formula & space group & functional & remark & surface energy γ [J/m2] \\
\hline
Al1 As1 Ga2 Te3(100) surface & Cm & r²SCAN & may be polar & 0.4 \\
Ga1 In1 N2(010) surface & Pmc21 & r²SCAN & - & 1.6 \\